{"formula": "In3GaAlAs2Sb3", "sg": "Cm, #8", "xc": "HSE06", "electron effective mass m* [m_0]": 0.04}
{"formula": "Ag3Cl2At", "sg": "Imm2, #44", "xc": "HSE06", "electron effective mass m* [m_0]": 0.24}
{"formula": "cubic perovskite CsHgF3", "case": "-3.6% equibiaxial strain in (111)", "xc": "LDA (VWN)", "electron effective mass m* [m_0]": 0.31}
{"formula": "Fr2LiTl3Cl6", "sg": "Amm2, #38", "xc": "PBEsol", "electron effective mass m* [m_0]": 0.55}